{"formula": "BiB₂O₄F", "sg": "P3₂", "case": "O_F", "xc": "r²SCAN with HSE06 band edges", "remark": "further charges may be stable", "unpaired-spin count for q = 0": 1, "unpaired-spin count for q = -1": 0.00}
{"formula": "wurtzite ZnO", "sg": "P63mc", "case": "Mo on Zn's site", "xc": "r²SCAN with HSE06 band edges", "remark": "further charges may be stable", "unpaired-spin count for q = +4": 0.00, "unpaired-spin count for q = +3": 1, "unpaired-spin count for q = +2": 2}
{"formula": "M-type lutetium tantalate", "sg": "C2/c", "case": "N_O, 8f site at (0.25, 0.47, 0.22)", "xc": "r²SCAN with HSE06 band edges", "unpaired-spin count for q = +3": 0.00, "unpaired-spin count for q = +2": 1, "unpaired-spin count for q = +1": 0.00, "unpaired-spin count for q = 0": 1, "unpaired-spin count for q = -1": 0.00}
{"formula": "ordered Ba₀.₂₅Sr₀.₇₅TiO₃", "sg": "I4mm", "case": "v_Ti", "xc": "r²SCAN with HSE06 band edges", "remark": "further charges may be stable; By its imaginary polar vibration the perfect crystal would distort at 0 K, and these numbers are for the undistorted form", "unpaired-spin count for q = +2": 0.00, "unpaired-spin count for q = +1": 1, "unpaired-spin count for q = -4": 0.00}
{"formula": "3R delafossite YCuO₂", "case": "F_O", "xc": "r²SCAN with HSE06 band edges", "remark": "further charges may be stable", "unpaired-spin count for q = +1": 0.00, "unpaired-spin count for q = 0": 1, "unpaired-spin count for q = -1": 0.00}
{"formula": "NASICON-type rubidium zirconium phosphate", "case": "v_Rb", "xc": "r²SCAN with HSE06 band edges", "remark": "further charges may be stable", "unpaired-spin count for q = 0": 1, "unpaired-spin count for q = -1": 0.00}
{"formula": "monoclinic GaAlO₃", "sg": "C2/m", "case": "Mg_Ga", "xc": "r²SCAN with HSE06 band edges", "remark": "further charges may be stable", "unpaired-spin count for q = 0": 1, "unpaired-spin count for q = -1": 0.00}
{"formula": "LiNbO3-type magnesium titanate", "case": "Oᵢ", "xc": "r²SCAN with HSE06 band edges", "remark": "further charges may be stable", "unpaired-spin count for q = +3": 1, "unpaired-spin count for q = +1": 1, "unpaired-spin count for q = 0": 0.00, "unpaired-spin count for q = -2": 0.00}
{"formula": "SrGaTaO5", "sg": "C2/c", "case": "La on Sr's site", "xc": "r²SCAN with HSE06 band edges", "remark": "further charges may be stable", "unpaired-spin count for q = +1": 0.00, "unpaired-spin count for q = 0": 1}
{"formula": "Bi₂MgO₅", "sg": "Pbca", "case": "v_O, 8c site (0.03, 0.68, 0.69)", "xc": "r²SCAN with HSE06 band edges", "remark": "further charges may be stable", "unpaired-spin count for q = +2": 0.00, "unpaired-spin count for q = +1": 1, "unpaired-spin count for q = 0": 0.00}
{"formula": "ordered AgIn₀.₅Al₀.₅Se₂", "sg": "I4̄", "case": "v_Al", "xc": "r²SCAN+rVV10 with HSE06 band edges", "remark": "further charges may be stable", "unpaired-spin count for q = 0": 1, "unpaired-spin count for q = -2": 1, "unpaired-spin count for q = -3": 0.00}
{"formula": "trigonal antimony triiodide", "case": "Sn_Sb", "xc": "r²SCAN+rVV10 with HSE06 band edges", "unpaired-spin count for q = +1": 0.00, "unpaired-spin count for q = 0": 1, "unpaired-spin count for q = -1": 0.00}
{"formula": "MgHg₂Se₃", "sg": "Imm2", "case": "Ni_Mg", "xc": "r²SCAN+rVV10 with HSE06 band edges", "unpaired-spin count for q = +1": 3, "unpaired-spin count for q = 0": 2}
{"formula": "CuInSiS₄", "sg": "I4̄", "case": "Ni_Cu", "xc": "r²SCAN with HSE06 band edges", "unpaired-spin count for q = +1": 2, "unpaired-spin count for q = 0": 1, "unpaired-spin count for q = -1": 0.00}
{"formula": "SbO2F", "sg": "Cc", "case": "O on F's site", "xc": "r²SCAN with HSE06 band edges", "remark": "further charges may be stable", "unpaired-spin count for q = 0": 1, "unpaired-spin count for q = -1": 0.00}
{"formula": "La₅O₂NS₄", "sg": "C2/m", "case": "v_O, Wyck. 4i, x/a = 0.5, y/b = 0, z/c = 0.09", "xc": "r²SCAN with HSE06 band edges", "remark": "further charges may be stable", "unpaired-spin count for q = +2": 0.00, "unpaired-spin count for q = +1": 1, "unpaired-spin count for q = 0": 0.00}
{"formula": "Cu₂HgGeSe₂S₂", "sg": "C2", "case": "Cr_Cu", "xc": "r²SCAN with HSE06 band edges", "remark": "further charges may be stable", "unpaired-spin count for q = +1": 4}
{"formula": "BaZn3V2O8(OH)2", "sg": "R-3m", "case": "O vacancy, site 18h at 0.16 0.84 0.56", "xc": "r²SCAN with HSE06 band edges", "remark": "further charges may be stable; By its imaginary polar vibration the perfect crystal would distort at 0 K, and these numbers are for the undistorted form", "unpaired-spin count for q = +2": 0.00, "unpaired-spin count for q = +1": 1}
{"formula": "BTO", "sg": "C222₁", "case": "K_Ba, 8c site (0.01, 0.33, 0.1)", "xc": "r²SCAN with HSE06 band edges", "unpaired-spin count for q = +1": 0.00, "unpaired-spin count for q = 0": 1, "unpaired-spin count for q = -1": 0.00}
{"formula": "AuAsO₄", "sg": "C2/c", "case": "Mo_As", "xc": "r²SCAN with HSE06 band edges", "unpaired-spin count for q = +1": 0.00, "unpaired-spin count for q = 0": 1, "unpaired-spin count for q = -1": 0.00}
{"formula": "aluminum tantalate", "sg": "I4₁md", "case": "F_O, 8b site (0, 0.2, 0.25)", "xc": "r²SCAN with HSE06 band edges", "remark": "further charges may be stable", "unpaired-spin count for q = +1": 0.00, "unpaired-spin count for q = 0": 1}
{"formula": "ordered BeSn₀.₅Ge₀.₅P₂", "sg": "I4̄", "case": "O_P", "xc": "r²SCAN with HSE06 band edges", "unpaired-spin count for q = +1": 0.00, "unpaired-spin count for q = 0": 1, "unpaired-spin count for q = -1": 0.00}
{"formula": "V2O5", "sg": "C2/m", "case": "Ni on V's site", "xc": "r²SCAN+rVV10 with HSE06 band edges", "remark": "further charges may be stable", "unpaired-spin count for q = +3": 2, "unpaired-spin count for q = +2": 1, "unpaired-spin count for q = -1": 4, "unpaired-spin count for q = -2": 1}
{"formula": "ullmannite-type BiIrSe", "case": "N_Se", "xc": "r²SCAN with HSE06 band edges", "unpaired-spin count for q = +3": 0.00, "unpaired-spin count for q = +1": 0.00, "unpaired-spin count for q = 0": 1, "unpaired-spin count for q = -1": 0.00}
{"formula": "zinc metagermanate ilmenite", "case": "Al_Ge", "xc": "r²SCAN with HSE06 band edges", "remark": "further charges may be stable", "unpaired-spin count for q = 0": 1, "unpaired-spin count for q = -1": 0.00}
{"formula": "Lu₃Ga₅O₁₂ garnet", "case": "Mn_Ga, crystallographic site 24d, x/a = 0.38, y/b = 0, z/c = 0.25", "xc": "r²SCAN with HSE06 band edges", "unpaired-spin count for q = +3": 1, "unpaired-spin count for q = +2": 2, "unpaired-spin count for q = +1": 3, "unpaired-spin count for q = 0": 4, "unpaired-spin count for q = -1": 5}
{"formula": "Sc₂TeSe₂", "sg": "Immm", "case": "Teᵢ", "xc": "r²SCAN+rVV10 with HSE06 band edges", "unpaired-spin count for q = 0": 0.00, "unpaired-spin count for q = -1": 1, "unpaired-spin count for q = -2": 0.00}
{"formula": "Lu2Si2O7", "sg": "C2/m", "case": "Mg on Lu's site", "xc": "r²SCAN with HSE06 band edges", "remark": "further charges may be stable", "unpaired-spin count for q = 0": 1, "unpaired-spin count for q = -1": 0.00}
{"formula": "ordered Hg₀.₅Zn₀.₅S", "sg": "Cm", "case": "Fe_Zn, on the 2a site, fractional coordinates 0.49, 0, 0.48", "xc": "r²SCAN with HSE06 band edges", "remark": "further charges may be stable", "unpaired-spin count for q = +1": 5, "unpaired-spin count for q = 0": 4}
{"formula": "Pb₃GeO₅", "sg": "P2₁", "case": "v_Ge", "xc": "r²SCAN with HSE06 band edges", "unpaired-spin count for q = +3": 1, "unpaired-spin count for q = +2": 0.00, "unpaired-spin count for q = 0": 0.00, "unpaired-spin count for q = -1": 1, "unpaired-spin count for q = -2": 0.00, "unpaired-spin count for q = -4": 0.00}
{"formula": "BaSnSi3O9", "sg": "P-6c2", "case": "P on Si's site", "xc": "r²SCAN with HSE06 band edges", "unpaired-spin count for q = +1": 0.00, "unpaired-spin count for q = 0": 1, "unpaired-spin count for q = -1": 0.00}
{"formula": "magnesium silicon phosphide", "sg": "Pna2₁", "case": "C_P, on the 4a site, fractional coordinates 0.05, 0.61, 0.36", "xc": "r²SCAN with HSE06 band edges", "remark": "further charges may be stable", "unpaired-spin count for q = 0": 1, "unpaired-spin count for q = -1": 0.00}